First-principles data

amorphous InGaZnO4 (cooled at 3 K/ps), O atom (bonded to 1 In, 2 Ga and 1 Zn; 2.71 Å from the defect) at an O vacancy holding one H (charge -1; as H on metal; the missing O was bonded to 1 In, 1 Ga and 2 Zn; nearest metals Ga at 1.7 Å, Zn at 1.9 Å, In at 2.4 Å, Zn at 2.5 Å and Ga at 3.5 Å) by r2SCAN meta-GGA (remark: not checked against measurements; a learned potential made the glass; it may ionize in a larger cell; metals trap two of the electrons, and in HSE06 such forms are almost never as stable as charge +1; without the cell's charged background, about 0.2 eV higher per unit of positive charge; with the core hole its sign may differ) => initial-state O 1s core-level shift (CLS) from the mean O binding energy in the defect-free film 0.14 eV, O 1s binding energy shift in the initial-state approximation, relative to the same atom without the defect -0.21 eV